First-principles data

crystal & symmetry & case & method & remark & result \\
\hline
β-Si$_{3}$N$_{4}$ & - & vacancy–Ge defect pair (VSi–GeSi), spin-1/2 center with charge -1 and roughly C1 symmetry & DD-PBE0 on HSE06 geometries & - & net spin on all the Ge atoms 0.00 electrons; net spin on all the N atoms 0.98 electrons; net spin on all the Si atoms 0.02 electrons \\
zinc-blende Si$_{0.5}$Ge$_{0.5}$ & #216 & interstitial H atom (H$_\text{i}$), ordered alloy, 0 charge state, total spin 1/2, near-C3v symmetry & r²SCAN on HSE06 geometries & this charge is never the stable one; probably depends on the cell's size; sensitive to the k-mesh & net spin on all the Ge atoms 0.56 electrons; net spin on all the H atoms 0.03 electrons; net spin on all the Si atoms 0.41 electrons \\
ordered Hf$_{0.5}$Zr$_{0.5}$O$_{2}$ & #7 & Ge replacing Hf (GeHf), polar orthorhombic phase, alternating Hf/Zr (001) layers, charge state +1, S = 1/2, approximately C1 symmetry & r²SCAN on HSE06 geometries & - & net spin on all the Ge atoms -0.01 electrons; net spin on all the Hf atoms -0.01 electrons; net spin on all the O atoms 1.03 electrons; net spin on all the Zr atoms -0.01 electrons \\
diamond cubic Si & Fd-3m & Ge on Si's site next to Zn on Si's site, charge 0, spin 1, about Cs symmetry & HSE06 & the ground state is unsure & net spin on all the Ge atoms 0.26 electrons; net spin on all the Si atoms 1.49 electrons; net spin on all the Zn atoms 0.25 electrons \\
alpha-quartz SiO$_{2}$ & #154 & N–Ge defect pair (NO–GeSi), net charge +1, spin quantum number 1, approx. C1 local symmetry & HSE06 & - & net spin on all the Ge atoms 0.00 electrons; net spin on all the N atoms 1.80 electrons; net spin on all the O atoms 0.21 electrons; net spin on all the Si atoms -0.01 electrons \\
bixbyite In$_{2}$O$_{3}$ & #206 & N–Ge defect pair (NO–GeIn), S = 1/2 center of charge +3 and roughly C1 symmetry, on the In site coordinated by 6 O at 2.19 Å on average & HSE06 & - & net spin on all the Ge atoms 0.00 electrons; net spin on all the In atoms 0.02 electrons; net spin on all the N atoms 0.70 electrons; net spin on all the O atoms 0.28 electrons \\
rutile GeO2 & P42/mnm & N on O's site, charge +2, spin 1/2, about C1 symmetry & HSE06 & this charge is never the stable one & net spin on all the Ge atoms 0.00 electrons; net spin on all the N atoms 0.79 electrons; net spin on all the O atoms 0.21 electrons \\
diamond-cubic Ge & Fd-3m & N on Ge's site, at the measured lattice, charge 0, spin 1/2, about C3v symmetry & DD-PBE0 on HSE06 geometries & probably depends on the cell's size; sensitive to the k-mesh & net spin on all the Ge atoms 0.93 electrons; net spin on all the N atoms 0.07 electrons \\